DFT results

compound; symmetry; case; theory; remark; result
diamond cubic silicon; -; interstitial Zn (Znᵢ), charge +1, spin 1/2, about Td symmetry, nucleus: Si with 4 Si at 2.35 to 2.36 Å, 4.54 Å from the atom with the most spin, mean of 12 alike; r2SCAN on HSE06 geometries; probably depends on the cell's size; net spin on the atom (in its Voronoi cell) 0.010 electrons
(0001)-oriented α-Al₂O₃ with a hydroxylated surface, 15.3 bridge-bonded OH per nm²; -; "reaction O-H* + O-Co(C5H5)* → (O)2Co* + CpH (later ligand exchange; following O-H* + CoCp2 → O-Co(C5H5)* + CpH; the grafted Co is bonded to one O and two OH of the surface), in-plane supercell area 1.37 nm²"; rev-vdW-DF2//r2SCAN+rVV10; "r2SCAN+rVV10 missed its lab check on barriers; a spin crossing wasn't calculated; the reference surface isn't in its lowest form; the surface rearranged as it relaxed"; "activation barrier (from the start of the path) 1.26 eV; reverse barrier (from the adsorbed products) 0.63 eV; overall barrier (largest rise from any state to a later one, desorption included) 2.59 eV"
amorphous InGaZnO_x (In/Ga/Zn molar ratio 1/3/2); -; O atom (bonded to 2 Ga and 1 Zn at 1.86 to 2.04 Å), no defects, quench #4; r2SCAN meta-GGA; "such values missed their lab check; a learned potential made the glass"; "quadrupole coupling C_Q of ¹⁷O -6.14 MHz; field-gradient asymmetry η 0.70"
MoSi2; I4/mmm; Ar on Si's site; RPBE + defect scattering theory; "not checked against measurements; only the initial slope, as a whole at.% may add far less; may not be converged with the cell's size"; residual resistivity in the dilute limit (averaged over directions) 189 μΩ cm per at.%
gas-phase reaction Mn(MeCp)(CO)3 → Mn(MeCp)(CO)2 + CO; -; -; a collision-limit estimate on ωB97M-V//PBE0-D3(BJ); "not checked against measurements; unsure, as CCSD(T) disagrees; a ground state's spin is unsure"; "log10 of an upper bound on the high-pressure rate constant in s⁻¹ (200 °C) -0.8; log10 of an upper bound on the high-pressure rate constant in s⁻¹ (300 °C) 2.7; log10 of an upper bound on the high-pressure rate constant in s⁻¹ (400 °C) 5.1"
WSe₂ (2H, freestanding monolayer, 4% biaxial tension) with C in place of one Se atom; -; -; r2SCAN+rVV10; -; most stable charge with Fermi level in mid gap 0.00 e
aqueous-phase Si–O bond scission by HF + H₃O⁺ in the SiO₂ model cluster Si(OH)F₂-OSi(OH)₃; -; with 3 extra water molecules treated explicitly, 1 mol L⁻¹ preassembled etchant, via an associative pathway; ωB97M-V/C-PCM//B3LYP-D4; this method missed its lab check; "Gibbs energy barrier at 25 °C (largest rise from the reactants or any minimum reached first) 46.8 kJ/mol; log10 of the Eyring rate per bond in s⁻¹ (25 °C, 1 mol/L of preassociated etchant) 4.6"
low-density non-crystalline InGaZnO₄ (mass density 4.75 g/cm³); -; "Zn atom (bonded to 3 O and 1 H; to 4 O without the defect; 1.68 Å from the defect) at interstitial H (charge -1; as H on metal; nearest metals Zn at 1.6 Å, Zn at 1.7 Å, Ga at 3.7 Å, In at 3.8 Å and Zn at 3.9 Å)"; r2SCAN meta-GGA; "not checked against measurements; a learned potential made the glass; usually not the lowest form at this charge; includes a lasting rearrangement of the glass; without the cell's charged background, about 0.2 eV higher per unit of positive charge; with the core hole its sign may differ"; "initial-state Zn 1s binding-energy shift (relative to its element's mean in the defect-free film) 0.45 eV; initial-state Zn 1s binding-energy shift (relative to the same atom without the defect) 0.72 eV"
gaseous WO2Br2⁺; -; doublet, cation of: dibromodioxotungsten; ωB97X-D3(BJ); -; "zero-point energy 0.198 eV; lowest harmonic wavenumber 85 cm-1; highest harmonic wavenumber 1047 cm-1"
monoclinic hafnium oxide; -; W–vacancy complex (W_Hf–V_O), most favourable atomic arrangement for each defect charge; DD-r2SCAN; not checked against measurements; "transition level above valence band (+1/0) 4.10 eV; pressure coefficient of the transition level's height above the valence band (+1/0) 11 meV/GPa; pressure coefficient of the transition level's depth below the conduction band (+1/0) -3 meV/GPa"
polar Pca2_1 Hf₀.₅Zr₀.₅O₂(001) slab between the (111) faces of two rhodium electrodes shorted together; -; 8 cation layers thick, ordered alloy, fcc Rh strained to match the film, abrupt interfaces, single domain, polarization relative to cubic fluorite; PBEsol on r2SCAN+rVV10 geometries; "not checked against measurements; the electrode is strained by up to 5.4%"; out-of-plane electric field in the film (negative if it opposes the polarization) 1.3 MV/cm
a-Ta₂O₅ (4.7 OH/nm²); -; "reaction Ru(tmm)(CO)3 → Ru(tmm)(CO)2* + CO (Ru(tmm)(CO)3 = tricarbonyl(trimethylenemethane)ruthenium) at a full inhibitor layer of ethanol (bound by EtOH + OH* → C2H5O* + H2O; 4.7 per nm²), less one molecule per cell,, in-plane cell area 1.27 nm²"; rev-vdW-DF2//r2SCAN+rVV10; "not checked against measurements; one patch of a glass that a learned potential made; the slab has a lower form"; "reaction energy (from the separated reactants to the adsorbed products) 1.41 eV; reaction energy (from the separated reactants to the separated products) 1.54 eV"